A Ga atom (bonded to 5 O; to 4 O without the defect; 3.69 Å from the defect) at an O vacancy holding one H (charge -1; as H on metal; the missing O was bonded to 2 In and 1 Ga; nearest metals Ga at 1.9 Å, In at 2.0 Å, In at 2.2 Å, Zn at 3.3 Å and Zn at 3.4 Å) in low-density amorphous InGaZnO4 (4.75 g/cm³) was studied in HSE06 on r²SCAN geometries (remark: such values missed their lab check; a learned potential made the glass; the structure isn't a minimum in HSE06; metals trap two of the electrons, and in HSE06 such forms are almost never as stable as charge +1), where its ⁷¹Ga quadrupole coupling constant (C_Q) equals 9.2 MHz.